Q: What does DFT (r2SCAN) give for double perovskite Sr2LuIrO6?
A: The electrons per atom (filled shells, O 2p) is 5.0 and the band centre from the Fermi level (filled shells, O 2p) is -3.73 eV.